Calculated properties

[rev-vdW-DF2] the reaction C2H5* → CH3CH* + H* on Mo(111) (remark: this method missed its lab check): activation energy from the adsorbed reactant = 0.71 eV
[optB88-vdW//rev-vdW-DF2] reaction Ru(cymene)(chd)* → Ru(cyclo[C(C(CH3)2)CHCHC(CH3)CHCH])(chd)* + H* on Ru(0001) precovered with 5.7 NH per nm², 1.59 nm² cell, chd: 1,3-cyclohexadiene, cymene: p-cymene (remark: the same calculation in rev-vdW-DF2 missed its lab check on clean surfaces' barriers; the barrier may be too high, as the path starts above the reactants' lowest state): activation energy from the adsorbed reactant = 1.15 eV